r²SCAN+rVV10 predicts that tetragonal WO$_{3}$ (space group P4/ncc) has a calculated largest gap near E$_{F}$ of 1.534 eV and a calculated electronic gap between occupied and empty levels of 1.534 eV. In experiments on WO3 (monoclinic), the band gap is 2.6 eV (approximate value).
SG4 gives the (001) face of Sc$_{3}$Au$_{2}$Ga$_{4}$ (space group C2/m) (14.6 Å slab) (remark: doubtful: it includes the strain energy of another functional's geometry) a surface energy σ of 1.25 J m⁻².
r²SCAN predicts that CaLu2O4 (space group Cmcm) has a lattice parameter a of 3.241 Å, a unit cell dimension b of 10.78 Å, a c of 10.77 Å, a density of 8.014 g/cc, a mean distance to the closest neighbouring atom of 2.213 Å and an avg. distance from Lu to its 6 NNs of 2.245 Å. Experimentally, CaLu2O4 (CaFe2O4 type, Pnma) has a density of 8.09 g/cm³ (single crystal, X-ray diffraction).
PBEsol+DMFT gives the (11$\bar{2}$0) face of CoPd (space group P$\bar{6}$m2) (4.0 Å slab) a largest paramagnetic-state d-shell local moment at long times of 1.939 Bohr magnetons and a largest instantaneous d-shell magnetic moment of 2.022 Bohr magnetons.
HISS gives Pt$_{4}$AgCu$_{5}$ (space group P4/mmm) a calculated VBM–CBM gap of 0.00 eV.
PBEsol predicts that ZnCd3As4O14 (space group P1) has a m$_{e}$* of 0.27 m₀.
LDA gives the (11$\bar{2}$0) face of MgPbSSe (space group P$\bar{6}$m2) (6.0 Å slab) an ionization potential of 5.04 eV.
PBEsol predicts that HfZrN2 (space group Pmmn) has a heat of formation of -1.87 eV/atom.